{"compound": "N2H4* → NH2NH* + H* on Cp-precovered Ru(0001) (1.3 Cp/nm²)", "system": "1.59 nm² surface supercell", "method": "harmonic transition-state theory on optB88-vdW//rev-vdW-DF2", "remark": "the same calculation in rev-vdW-DF2 missed its lab check on clean surfaces' barriers", "log10 of the forward rate coefficient in s⁻¹ at 200 °C": 5.3, "log10 of the forward rate coefficient in s⁻¹ at 300 °C": 6.7, "log10 of the forward rate coefficient in s⁻¹ at 400 °C": 7.7, "log10 of the reverse rate constant in s⁻¹ at 300 °C, per site at unit coverages": -0.3}
{"compound": "gaseous Ni(CO)3(OH2)", "system": "name: aquatricarbonylnickel", "method": "ωB97X-D3(BJ)", "max. bond angle C-Ni-O [deg]": 104}
{"compound": "H2 as a molecular interstitial in an amorphous oxide with cation composition Ga:Zn = 5:1", "system": "average over sites adjacent to voids", "method": "DD-PBE0", "remark": "a learned potential made the glass; not checked against measurements", "lowest single-hop E_a (H2 → metal–H + OH, q = 0) [eV]": 0.89, "lowest single-hop diffusion barrier for H2 (q = 0) [eV]": 0.89}
{"compound": "dissociative attachment of a free electron to SnH(SiH3) (gas phase, products Sn(SiH3)⁻ and H)", "method": "CCSD(T)//ωB97X-D3(BJ)", "remark": "not checked against measurements", "thermochemical threshold at 0 K [eV]": 0.98}
{"compound": "bare CuO(111)", "system": "reaction Cu(hfac)2* + 2 H* (on O) → Cu vacancy holding 2 H + Cu(hfac)2(g) at a top Cu atom (originally bonded to 3 O), 1.39 nm² cell", "method": "rev-vdW-DF2//r2SCAN+rVV10", "remark": "not checked against measurements; a state may be metastable; another spin state is close in energy; crowded by its periodic images; its electronic state is in doubt; r2SCAN+rVV10 distorts this crystal's cell", "energy required for desorption of the etch product [eV]": 1.72}
{"compound": "bare Mo(110)", "system": "reaction [C5H7O2]* + Mo(NtBu)2(NMe2)2 → NMe2* + [C5H7O2]Mo(NtBu)2(NMe2)* (Mo(NtBu)2(NMe2)2 = bis(tert-butylimido)bis(dimethylamido)molybdenum) at a full inhibitor layer of acetylacetone (enol) (bound by Hacac → C5H7O2* + ½ H2; 3.3 per nm²), 1.54 nm² cell, gas at 10 Pa", "method": "transition-state theory on rev-vdW-DF2//r2SCAN+rVV10", "remark": "not checked against measurements; from a constrained structure, not a true saddle; the final products' energy is unknown; with estimated vibrations", "lg(r_net / s⁻¹) per site, competing pathways excluded, T = 150 °C": -53.5, "lg(r_net / s⁻¹) per site, competing pathways excluded, T = 250 °C": -44.5, "lg(r_net / s⁻¹) per site, competing pathways excluded, T = 350 °C": -38.4}
{"compound": "NbCl5 adsorbed on α-cristobalite SiO2(101) with 2.4 –OSi(CH3)3 and 2.4 –OH per nm²", "system": "undissociated, 0.61 molecules/nm²", "method": "r2SCAN+rVV10", "remark": "distant slab atoms move, so it may depend on the cell's size; one of several forms of this termination", "slab deformation energy [eV]": 0.67, "deformation energy of the adsorbate [eV]": 0.33, "E_int between the deformed adsorbate and surface [eV]": -1.84, "non-local van der Waals contribution to the adsorption energy [eV]": -0.77, "ΔZPE_ads [eV]": 0.03, "highest harmonic vibrational frequency of the adsorbate [cm^-1]": 413}
{"compound": "AlMe2Cl adsorbed on hydroxylated tetragonal SrTiO3(001), SrO-ended, with 3.3 OH that bridge two Sr and 3.3 lattice OH per nm²", "system": "undissociated, 0.83 molecules/nm²", "method": "rev-vdW-DF2//r2SCAN+rVV10", "remark": "not checked against measurements; partly dissociated, with a bond stretched by over 18%; the real surface's reconstruction is left out; the surface is metastable, as it has a lower form", "adsorption energy referenced to ½ [Me2AlCl]2 [eV]": -2.06}
{"compound": "amorphous gallium zinc oxide with an atomic Ga:Zn ratio of 2:1", "system": "O vacancy (charge +1; the missing O was bonded to 3 Ga; nearest metals Ga at 1.8 Å, Ga at 1.9 Å, Ga at 2.7 Å, Ga at 3.4 Å and Zn at 3.4 Å)", "method": "DFT-r2SCAN", "remark": "not checked against measurements; a learned potential made the glass; this form is never the stable one in HSE06", "overall ESR hyperfine broadening from In, Ga and H nuclei (standard deviation σ) [mT]": 71.0, "standard deviation of the full EPR spectrum due to In, Ga and H hyperfine splittings excluding the largest-contributing nucleus [mT]": 45.3, "unpaired-spin participation ratio relative to the cell size (about 170 atoms)": 0.049}
{"compound": "amorphous In-Ga-Zn oxide (In:Ga:Zn = 4:1:1)", "system": "O atom (bonded to 3 In and 1 Zn; 3.38 Å from the defect) at an O vacancy holding two H (charge 0; as two H on metals; the missing O was bonded to 4 In; nearest metals In at 2.2 Å, In at 2.2 Å, In at 2.2 Å, In at 2.3 Å and In at 3.7 Å)", "method": "DFT-r2SCAN", "remark": "not checked against measurements; a learned potential made the glass; includes a lasting rearrangement of the glass; with the core hole its sign may differ", "initial-state O 1s core-level binding energy shift relative to the O average in the defect-free film [eV]": 0.52, "O 1s binding energy shift without final-state effects, relative to the same atom in the absence of the defect [eV]": 0.13}
{"compound": "the reaction cyclo[CCH(O)CHCH2CHCH]* → cyclo[CCH(O)CHCHCHCH]* + H* on Ir(211)", "method": "rev-vdW-DF2", "remark": "not checked against measurements", "reaction energy for separately adsorbed reactants and products [eV]": -0.39}
{"compound": "a free-standing (010) film of 6 cation layers cut from monoclinic (P21/c) Hf0.5Zr0.5O2", "system": "Hf and Zr in alternate planes, with 1 NH3 taken up on each face per 27 Å² cell", "method": "LDA on r2SCAN+rVV10 geometries", "remark": "not checked against measurements; sensitive to the arrangement of H", "absolute vacuum-level difference between the two surfaces [eV]": 0.03}